DFT results

UFeSi (space group Pnma) | GAM (remark: doubtful: a missing or small moment may come from starting with too little spin, or none) | density of states within about 0.4 eV of the Fermi level: 1.689 states/eV per atom
hcp Al | HSE06 hybrid DFT | density of states within about 0.4 eV of the Fermi level: 0.355 states/eV per atom
Si<sub>4</sub>CGe<sub>3</sub> (space group P3m1) | GFN1-xTB (tight binding) | density of states within about 0.4 eV of the Fermi level: 0.148 states/eV per atom
Y<sub>3</sub>Fe<sub>4</sub>Si<sub>4</sub> (space group I-43m), neutral yttrium-site vacancy (V<sub>Y</sub>), periodic cell with 33 atoms | HISS | density of states within about 0.4 eV of the Fermi level: 0.454 states/eV per atom
La<sub>2</sub>RhBi<sub>4</sub> (space group P-4m2), lead replacing bismuth (Pb<sub>Bi</sub>) (site 2 of 3), 1 out of 16 | TM | density of states within about 0.4 eV of the Fermi level: 0.705 states/eV per atom
Nb<sub>2</sub>W<sub>2</sub>CN<sub>3</sub> (space group P3m1), bismuth replacing tungsten (Bi<sub>W</sub>) (site 1 of 4), dopant: Bi, 25% | HSE06 hybrid DFT | density of states within about 0.4 eV of the Fermi level: 0.195 states/eV per atom
ordered CaPd<sub>2</sub>Ge<sub>1.5</sub>Si<sub>0.5</sub> (space group C222), zirconium replacing calcium (Zr<sub>Ca</sub>), 1 out of 6 | DFT (PBEsol) | density of states within about 0.4 eV of the Fermi level: 0.471 states/eV per atom
MgW<sub>4</sub>Ir<sub>5</sub> (space group P4/mmm) | r2SCAN meta-GGA (remark: doubtful) | density of states within about 0.4 eV of the Fermi level: 0.532 states/eV per atom
Ti3Ni (space group Imm2), Al substituting for Ni, 11.1% Al | DFT (PBEsol) | density of states within about 0.4 eV of the Fermi level: 1.189 states/eV per atom
Ti2Ir2NiCuAl2 (space group P-4m2) | r2SCAN meta-GGA | density of states within about 0.4 eV of the Fermi level: 0.668 states/eV per atom
Co<sub>3</sub>Pt<sub>2</sub>NiSi<sub>3</sub> (space group P3m1) | r²SCAN-L | density of states within about 0.4 eV of the Fermi level: 0.666 states/eV per atom
Mg<sub>2</sub>AuAg (space group P4/mmm), neutral silver-site vacancy (V<sub>Ag</sub>), periodic cell with 32 atoms | r²SCAN-L | density of states within about 0.4 eV of the Fermi level: 0.292 states/eV per atom